First-principles data

thermal ALD of TiSi2 on Si-terminated C54-TiSi2(111) from Ti(CH3)2Cp2, then SiH2Cl2, doses: 10 Pa for 2 s then 100 Pa for 10 s, with 5 s purges by a mean-field microkinetic model on RPBE//rev-vdW-DF2 (worse than guessing on published processes) (remark: this model missed its lab check; the model has no sink for the precursor's carbon, so any that stays limits growth; saturation is unsure, as dense layers rebuild the surface; no growth of TiSi2; that may be false, as this functional puts deposition too far uphill; not yet steady) => net growth per cycle (GPC) of Si at 200 °C 0.00 atoms/nm², net growth per cycle (GPC) of Ti at 200 °C 0.00 atoms/nm²